1. bare TiN(100), surface N atom (bonded to 5 Ti, and to Si of the adsorbate; 0.1 Å above the adsorbate-free surface's top heavy atom) beside intact adsorbed SiF2, coverage 0.86 per nm²: r2SCAN+rVV10 N-Ti bond length (min) 2.17 angstrom, largest bond length d(N–Ti) 2.23 angstrom, N–Si bond length to the adsorbate 1.80 angstrom